Calculated properties

Within HSE06-D3(BJ)//r2SCAN+rVV10, the etch step (*O)2Si(OH)2 + H2O(g) + H2O(g) → (*O)Si(OH)3 + *OH + H2O(g) (H2O breaking the Si-O back bond, with a second H2O as the proton's relay; once the site has reacted with 1 H2O) on a-SiO2 (1.4 free OH nm⁻²) (at the Si that starts bonded to O at 1.61, O at 1.62, O at 1.63 and O at 1.63 Å, whose 1.63 Å bond breaks, 1.45 nm² cell) (remark: r2SCAN+rVV10 missed its lab check on barriers; one patch of a glass that a learned potential made; one site of one small amorphous model; the barrier may be largely the molecule's release from another site; the surface is metastable, as it has a lower form) is found to have an activation energy E_a with respect to the adsorbed reactant state of 0.99 eV, a TS energy relative to isolated reactants of -0.30 eV and a reverse activation energy relative to the adsorbed products of 0.31 eV. Within PBEsol on HSE06 geometries, a Sc atom occupying a Hf lattice site complexed with a N atom occupying an O lattice site (Sc_Hf–N_O) in ferroelectric orthorhombic hafnium oxide (charge +1, spin 1/2, on the O site with 3 Hf at a mean 2.10 Å, about C1 symmetry, nucleus: O with 4 Hf at 2.12 to 2.29 Å, 2.5 Å from the atom with the most spin) (remark: the electron may be partly the host's own) is found to have an a_iso(¹⁷O) of -5.90 MHz, a ¹⁷O anisotropic hfi parameter (A∥ − a)/2 of -3.52 MHz, a ¹⁷O NQCC of -1.41 MHz and a Voronoi spin population of the atom of 0.020 electrons. Within rev-vdW-DF2, the reaction Ru(dmpd)2* → Ru(dmpd)* + dmpd* on Ru(10-15) precovered with 5.9 NH per nm² (1.69 nm² cell, dmpd: 2,4-dimethylpentadienyl) (remark: this method missed its lab check on clean surfaces' barriers; the layer rearranges into a higher form than its reference, and a lower one may exist; the search may have missed a lower arrangement of the layer; DFT didn't follow the whole path) is found to have an activation energy from the adsorbed reactant of 0.22 eV and an E_TS − E(gas-phase reactant) of -1.52 eV. An O atom (bonded to 2 In and 2 Ga; 2.89 Å from the defect) at interstitial H (charge +1; as a hydroxyl; nearest metals Ga at 2.4 Å, Ga at 2.5 Å, In at 2.7 Å, Ga at 2.9 Å and Ga at 3.0 Å) in non-crystalline In–Ga–Zn oxide with [In]:[Ga]:[Zn] = 2:3:1 was studied in r2SCAN (remark: such values missed their lab check; a learned potential made the glass), where its ¹⁷O QCC (C_Q) equals 3.14 MHz and its asymmetry parameter of the nuclear quadrupole interaction equals 0.35. SiH3SiH2SiH2 adsorbed on F-precovered (16.3 nm⁻²) Si-terminated NbSi2(10-12) (1.53 nm² cell) was studied in rev-vdW-DF2 (remark: the surface itself rearranges; the layer has a lower arrangement that the search missed; may include a further rebuilding of the surface), where its net adsorbate charge (Bader partitioning of the electron density) equals 0.27 e, its ΔΦ (after minus before adsorption) equals -0.50 eV and its highest harmonic vibrational frequency of the adsorbate equals 2215 cm⁻¹. Within ωB97M-V/SMD//B3LYP-D4 with no outer waters, the aqueous conversion of [Sn(C2H6O7P2)(OH)(H2O)]⁻ (distorted seesaw, singlet, ligand bound by 2 phosphoryl O, protonated at alcohol O and phosphoryl O ×2) to [Sn(C2H5O7P2)(H2O)2]⁻ (seesaw, singlet, ligand bound by 2 phosphoryl O, protonated at alcohol O and phosphoryl O) (balanced by liquid water; ligand, in any protonation state: 1-hydroxyethane-1,1-diphosphonate) (remark: not checked against measurements) is found to have a standard free energy change ΔG° at 25 °C of 4.6 kJ mol⁻¹. Within HSE06, a Ca atom occupying a Si lattice site (Ca_Si) in 4H-silicon carbide (4H polytype, charge -1, spin 1/2, on the quasi-cubic site of Si, about Cs symmetry, nucleus: C with 3 Si at 1.84 to 1.86 Å and 1 Ca at 2.23 Å, with the most spin) is found to have a ¹³C hyperfine A-tensor eigenvalue closest to zero of 9.22 MHz, an intermediate-magnitude principal value of the ¹³C hyperfine tensor of 9.29 MHz, a ¹³C hyperfine tensor eigenvalue with the largest absolute value of 185 MHz and a core-polarization correction to the ¹³C Fermi-contact hyperfine coupling of -67.9 MHz. Within LAK + Landauer transport, the Mg impurity in a Σ13 [-111](431) symmetric tilt boundary of BCC Mo (substituting for Mo, 0.99 solute atoms per nm²) (remark: the same calculation in r2SCAN missed its lab check on pure metals' clean boundaries; may not be converged) is found to have an increase in resistance-area product over the clean boundary of 0.017 fΩ m², a RA product of 0.880 fΩ m², an average electron reflection coefficient of 50.1 % and an area-normalized Landauer conductance of 0.5691 ×10¹⁵ S/m². Within optB88-vdW//rev-vdW-DF2, the decomposition of SiH2I2* into SiHI2* and H* over Si-terminated C54 TiSi2(111) with CH3CH(CH3)O preadsorbed at 4.4 × 10¹⁴ cm⁻² (1.36 nm² cell) (remark: not checked against measurements; the surface itself rearranges; the layer rearranges into a lower form than its reference; an adsorbed state may be short-lived; the layer rearranges into a higher form than its reference, and a lower one may exist; the layer has a lower arrangement that the search missed; the search may have missed a lower arrangement of the layer) is found to have a ΔE of reaction with adsorbates at infinite separation of 0.68 eV. The recoil ejection of GeCl from the surface of initially bare Ge(100), with buckled dimers (p(2×2)), then modified (added Cl: 6.3 per nm²) (kick along the outward normal to the group GeCl as a whole, which has 3 Ge-Ge bonds to the surface and whose Ge lies 2.03 Å below the highest atom, 1.28 nm² cell at 0 K) was studied in RPBE on r2SCAN geometries (remark: the same calculation in r2SCAN missed its lab check on differences between elements' cohesive energies), where its unrelaxed removal energy of neutral GeCl (all atoms fixed) equals 3.73 eV. Within RPBE//rev-vdW-DF2, the reaction Ir(CH2CHCHCH2)(Cp)* → Ir(CH2CHCHCH2)* + (Cp)* on Ir(211) precovered with 7.7 O per nm² (1.82 nm² cell) (remark: the barrier may be too high, as the path starts above the reactants' lowest state; DFT didn't follow the whole path) is found to have an E_TS − E(gas-phase reactant) of 3.32 eV. The reaction Zr(C2H5)* + F* + C2H6(g) → Zr(C2H5)2* + HF(g) at a top Zr atom (originally bonded to 6 F; already out on the surface, 6.4 Å from its lattice site) on F-covered monoclinic ZrO2(-111), 18.0 F atoms/nm² (in a rebuilt form of the surface, 1.33 nm² cell) was studied in rev-vdW-DF2//r2SCAN+rVV10 (remark: not checked against measurements; includes a rearrangement of the surface; the surface has many rebuilt forms, and lower ones may exist; the surface is metastable, as it has a lower form), where its reaction energy of the ligand's uptake equals 2.36 eV. the reaction Ni(tmeda)(C2H5)Cl* → Ni(tmeda)Cl* + C2H5* on Al-terminated NiAl(100) (tmeda: tetramethylethylenediamine) was studied in harmonic transition-state theory on r2SCAN+rVV10//rev-vdW-DF2 (remark: the same calculation in rev-vdW-DF2 missed its lab check on barriers; no saddle, as the path falls straight to the products), where its log10(k_rev/s⁻¹) at 300 °C, per site at unit coverages equals -10.4. Y on a lattice site (Y_C) in diamond (carbon) (net spin 1 μB at charge 0 and 0 μB at charge -1) was studied in HSE06, where its ΔQ (0/-1) equals 2.97 amu^½ Å and its maximum atomic displacement between charge states 0 and -1 equals 0.29 Å. Within PBEsol on r2SCAN geometries, one impact of a neutral 25 eV Br atom on Si(100)-(2×1):Br with one Br per dimer Si atom (incident along the normal, aimed at a point 0.1 Å from the highest Si atom, on a line that passes 0.77 Å from Br 2.1 Å above the top and 0.10 Å from Si at the top, slab at 0 K) (remark: not checked against measurements; one trajectory, not a mean) is found to have a ΔE_lasting = E(relaxed slab with Br) + E(whatever left it, at rest) − E(untouched slab) − E(free Br) of 3.09 eV. The reaction O-ZnCl* + H2O → O-Zn(OH)* + HCl (co-reactant's ligand exchange; following O-H* + ZnCl2 → O-ZnCl* + HCl; the grafted Zn is bonded to one O and one OH of the surface) on hydroxylated wurtzite ZnO(0001), with 5.6 bridging OH per nm² (1.08 nm² cell) was studied in RPBE//r2SCAN+rVV10 (remark: not checked against measurements; other bonds change too; the polar slab has an unscreened field; the reference surface relaxed to a lower form; the surface rearranged as it relaxed), where its ΔE_rxn (separated reactants → separated products) equals 1.00 eV. Within HSE06, Ti on In's site next to a vacancy of In in bixbyite In2O3 (Ia-3) (on the In site with 6 O neighbours at a mean 2.18 Å and the In site with 6 O neighbours at a mean 2.19 Å, net spin 1 μB at charge +1 and 0 μB at charge 0) (remark: one charge is never the lowest (negative U); the host also self-traps holes; from an extrapolated curve; such barriers missed their lab check, and real ones can be far lower) is found to have a classical hole-capture energy barrier from the crossing of the configuration-coordinate curves, initial charge 0 of 0.04 eV. Within PBE0-D3(BJ)//ωB97X-D3(BJ) (ωB97X-V for some structures), the oxidative addition Ru(C6H6)(g) + PH3(g) → RuH(C6H6)(PH2)(g) (remark: the same calculation in ωB97M-V missed its lab check on transition metals' reaction enthalpies) is found to have an enthalpy of reaction at 298 K of -217.0 kJ mol⁻¹. Within DD-r2SCAN, a Ti atom occupying a Hf lattice site complexed with a B atom occupying a Si lattice site (Ti_Hf–B_Si) in hafnium silicate (HfSiO4) (I41/amd, No. 141) (in its lowest form at each charge) (remark: not checked against measurements) is found to have a lowest principal elastic dipole moment at charge -1 and E_F = E_v (positive sign: defect expands the lattice) of -18.2 eV, an intermediate principal value of the elastic dipole tensor (positive = expansive) for charge state -1, Fermi level at the VBM of -17.5 eV and a highest principal component of the elastic dipole tensor, P_max (charge state -1, Fermi level at the valence band maximum, positive for expansion of the host) of -17.2 eV. An In atom (bonded to 5 O; to 6 O without the defect; 3.60 Å from the defect) at interstitial H (charge -1; as a hydroxyl; nearest metals In at 2.4 Å, In at 2.7 Å, In at 2.7 Å, In at 2.8 Å and Zn at 2.8 Å) in In-Zn-O in the amorphous phase (In:Zn at. ratio 2:1) was studied in LAK on r2SCAN geometries (remark: such values missed their lab check, which had only other elements; a learned potential made the glass; the structure isn't a minimum in HSE06; it may ionize in a larger cell; metals trap two of the electrons, and in HSE06 such forms are almost never as stable as charge +1), where its C_Q (e²qQ/h) of ¹¹⁵In equals -287 MHz. Within DD-r2SCAN, a Te atom occupying a P lattice site (Te_P) in gallium phosphide (GaP) (in its lowest form at each charge) (remark: not checked against measurements) is found to have an elastic dipole P at charge +1, Fermi level at the valence band maximum, with P_ij = P δ_ij (positive for expansion of the host) of 9.2 eV. Within r2SCAN molecular dynamics, the W PKA in tungsten diselenide (WSe2) (2H polytype, bonded to 6 Se, 150-atom cell at 0 K, at r2SCAN+rVV10's lattice, kicked about 3° off [-1010], 38° from pointing at a bonded neighbour, on a line that passes 1.6 Å from the W atom 2.9 Å ahead, one trajectory after a recoil of 42.8 eV) is found to have a recoil atom kinetic energy after 98.83 fs of 2.30 eV, a recoil atom kinetic energy after 140.91 fs of 2.20 eV, a recoil atom kinetic energy after 210.98 fs of 0.48 eV, a recoil atom kinetic energy after 316.95 fs of 0.42 eV, a recoil atom kinetic energy after 474.49 fs of 0.97 eV and a recoil atom kinetic energy after 705.81 fs of 0.64 eV. A Pd interstitial defect (Pd_i) in rhombohedral bismuth selenide was studied in r2SCAN+rVV10 with HSE06 band edges (remark: a lower state may be missing; a charge may not be stable; this method missed its lab check on levels), where its zero-phonon line for hole capture in charge state 0 equals 0.45 eV. Within TASK on r2SCAN geometries, Cd-doped cubic BN (F-43m) with 3.12% of the B sites substituted (2.7×10²¹ cm⁻³) (periodic array of neutral dopants, at the undoped r2SCAN lattice, no spin-orbit coupling) (remark: not checked against measurements; the valence band edge is ill-defined) is found to have a theoretical mean in-gap impurity-band position ⟨E_IB⟩ − E_VBM (majority spin) of 0.40 eV, a theoretical lower edge of the majority-spin in-gap impurity band relative to the VBM of 0.29 eV, a theoretical E_top − E_VBM of the majority-spin in-gap impurity band of 0.57 eV, an occupation of the spin-up (majority) impurity band in the bandgap of 100 %, a dopant (Cd) contribution to the spin-majority defect band in the gap of 18 % and a percentage of the dopant-induced majority-spin band in the gap residing on the atoms next to cadmium of 40 %. Within r2SCAN+rVV10, a surface Zr atom (bonded to 6 O, and to N of the adsorbate; 1.5 Å below the adsorbate-free surface's top heavy atom) beside intact adsorbed SiH(NMe2)3 on hydroxylated monoclinic ZrO2(-111) surface (4.5 bridging OH/nm²) (coverage 0.75 per nm²) (remark: a bond of the surface opens) is found to have a distance from Zr to its nearest bonded O neighbour of 2.04 Å, a Zr-O bond length (max) of 2.35 Å and an interatomic distance of the Zr-N bond (substrate to adsorbate) of 2.60 Å. Within HSE06, a Fe atom occupying a Ga lattice site complexed with an As atom occupying a N lattice site (Fe_Ga–As_N) in gallium nitride (GaN) (charge +2, spin 5/2, about Cs symmetry, nucleus: Ga with 4 N at 1.95 to 1.96 Å, 5.81 Å from the atom with the most spin) (remark: a state with opposed spins is lower; not HSE06's ground state; the isotropic part lacks core polarization) is found to have a ⁶⁹Ga principal hyperfine coupling constant (smallest in magnitude) of -4.37 MHz, a middle principal value of A(⁶⁹Ga) by magnitude of -4.85 MHz and a principal value of A(⁶⁹Ga) with the greatest magnitude of -5.05 MHz. A surface Cu atom (bonded to 2 H and O, and to Si of the adsorbate; 0.3 Å below the adsorbate-free surface's top heavy atom) beside reacted SiH2(NEt2)2 (split into C8H21N2Si (on Cu and O) and H (on Cu)) on bare Cu2O(111) surface (coverage 0.81 per nm²) was studied in HSE06 ΔSCF on r2SCAN+rVV10 geometries (remark: its lab check passed, but had no case like this; another termination may be more stable; the surface is metastable, as it has a lower form; includes a rearrangement of the slab; other products may be lower; less sure for a transition metal in a compound), where its E_B(Cu 2p3/2) − E_B(substrate Cu 2p3/2) equals 0.77 eV. The etch step (*Si)GeH3 → *SiH + GeH2(g) (GeH2 leaving; once the site has reacted with 2 H2) on H-terminated Si0.5Ge0.5(100)-(2×1) with one H per dimer atom (at the Ge that starts bonded to H at 1.53, H at 1.53, H at 1.54 and Si at 2.40 Å, whose 1.53 Å bond breaks, whose 2.40 Å bond breaks, 1.22 nm² cell) was studied in HSE06-D3(BJ)//r2SCAN+rVV10 with a CCSD(T) cluster correction (remark: r2SCAN+rVV10 missed its lab check on barriers; a lower path may exist; one random arrangement of the alloy; the products lie above the transition state; the saddle covers only part of the step), where its activation energy E_a equals 1.52 eV and its overall activation energy (maximum energy rise from any state to any later state, desorption included) equals 1.91 eV. Within HSE06, Co on Al's site in alpha-Al2O3 (R-3c) (net spin 3 μB at charge -1 and 2 μB at charge -2) (remark: such values missed their lab check) is found to have an emission linewidth at 0 K for hole capture by the -2 charge state of 0.74 eV. Within r2SCAN+rVV10//rev-vdW-DF2, the reaction CH3CHCH* → CH2CHCH* + H* on Ni/Si-terminated NiSi(010) (axes b < a < c) (remark: not checked against measurements) is found to have a ΔE of reaction with adsorbates at infinite separation of -0.30 eV. An In atom (bonded to 6 O at 2.10 to 2.33 Å) in non-crystalline In–Ga–Zn oxide with [In]:[Ga]:[Zn] = 2:1:2 (defect-free, quenched sample 6) was studied in r2SCAN with semicore states (remark: such values missed their lab check, which had only other elements; a learned potential made the glass), where its C_Q (e²qQ/h) of ¹¹⁵In equals 232 MHz. A Zn atom (with a share of the trapped electrons; neighbours O at 1.96, 2.03 and 2.06 Å; nearest metal Zn at 2.40 Å; 1.92 Å from the defect) at an O vacancy holding one H (charge -1; as H on metal; the missing O was bonded to 1 Ga and 3 Zn; nearest metals Zn at 1.8 Å, Zn at 1.9 Å, Zn at 1.9 Å, Ga at 2.3 Å and Zn at 3.2 Å) in Ga-Zn-O in the amorphous phase (Ga:Zn at. ratio 1:2) was studied in r2SCAN (remark: a learned potential made the glass; metals trap two of the electrons, and in HSE06 such forms are almost never as stable as charge +1), where its defect-induced increase in the s-electron population of the atom's sphere equals 0.09.